Calculated properties

r2SCAN gives a neutral B-on-N antisite in Mg3BN3 (P63/m) (28-atom cell, from the pure elements) a formation energy of 5.8 eV. HSE06 predicts that W2IrRh (I4/mmm) has a mean density of states in a window of roughly ±0.4 eV centred on EF of 0.358 states/eV per atom. SevenNet-l3i5 (machine-learned potential) gives SnNi2SeS2 (C2/m) a S-wave velocity of the polycrystalline material of 1.821 km/s and a Debye characteristic temperature from elastic data of 226.2 K. r2SCAN predicts that NbMoIr3Co3 (Amm2) has a mean density of states in a window of roughly ±0.4 eV centred on EF of 0.775 states/eV per atom, a spin polarization near EF of -29.97 %, a maximum site-projected spin moment of 1.473 Bohr magnetons and a mixing enthalpy with respect to P-6m2 Mo2Ir3Co3 and P-6m2 Nb2Ir3Co3 of 4.977 meV/atom. SCAN+rVV10 gives the (10-11) surface of Ag2Cu3 (R-3m) (9.4 Å film) a calculated band-gap energy of 0.0 eV. PBEsol gives the (0001) surface of RuIr3 (P63/mmc) (10.9 Å film) a work function φ of 5.6 eV. HSE06 predicts that an Ag_i^{0} center in KAgZrF6 (P312) (27-atom cell) has a largest displacement of a host atom of 1.690 angstrom. HSE06 gives the (10-10) surface of TiNi2 (P63/mmc) (4.1 Å film) (remark: doubtful: it includes the strain energy of another functional's geometry) a surface energy per unit area of 2.2 J m-2. r2SCAN+rVV10 gives Cd2Sn2P3As (C2) an average electron effective mass of 0.05 m_0. HSE06+D3 predicts that a 2D sheet of CdPSe2S (C2/m) (1 layer) has a calculated band-gap energy of 2.6 eV. PBEsol gives Nb4SnAuC2 (C2/m) (remark: doubtful: the cell and its end members may not have kept one structure) a mixing enthalpy with respect to P63/mmc Nb2AuC and P63/mmc Nb2SnC of -48.59 meV/atom. rVV10 gives a v_Mo^{0} center (site 2 of 2) in Mo3VSe8 (P-6m2) (36-atom cell) (remark: doubtful) a M_tot per cell of 2.875 Bohr magnetons. PBEsol gives the (11-20) surface of RuCoNi2 (R-3m) (6.3 Å film) a mean NN distance of 2.375 angstrom, a film thickness measured between the outermost atomic centers of 4.977 angstrom and a shortest interatomic distance of 2.290 angstrom. HISS predicts that Y5InTe4 (I4/m) has a calculated band-gap energy of 0.0 eV. PBEsol predicts that the (010) surface of Ru5Rh (Cm) (5.4 Å film) has a mean density of states in a window of roughly ±0.2 eV centred on EF of 1.506 states/eV per atom. LAK predicts that a V_Zr^{0} center in ZrCrB (P4/nmm) (24-atom cell) (remark: doubtful) has a M_tot per cell of 0.000 Bohr magnetons. SevenNet-l3i5 (machine-learned potential) gives a V_As^{0} center (next to 3 B and 1 Ga) in GaBAs2 (P3m1) (36-atom cell, from the pure elements) a formation energy of 0.8 eV. r2SCAN predicts that La6MnRu11Sb12 (Cmm2) has a mean density of states in a window of roughly ±0.4 eV centred on EF of 0.578 states/eV per atom, a spin polarization near EF of -6.28 % and a maximum site-projected spin moment of 3.753 Bohr magnetons. HSEsol gives KNaEuNbO5 (P4/nmm) a magnetization M of 0.7 μ_B/atom. HISS predicts that MgRhSb (F-43m) has a mean density of states in a window of roughly ±0.2 eV centred on EF of 0.445 states/eV per atom and an average Fermi velocity of 9.515 10⁵ m/s. PET-OMat-S (machine-learned potential) predicts that a V_In^{0} center in CaAg5In (I-4m2) (28-atom cell, from the pure elements) has a formation energy of 1.4 eV. BEEF-vdW predicts that NiPS (Pca21) has a mean density of states in a window of roughly ±0.4 eV centred on EF of 0.576 states/eV per atom. r2SCAN predicts that LaRu2Sb2 (I4/mmm) has a cell volume per atom of 22 A^3/atom. PBEsol gives the (100) surface of Mn2FeCo (I-4m2) (6.9 Å film) (remark: doubtful) a magnetization M of 1.4 μ_B/atom.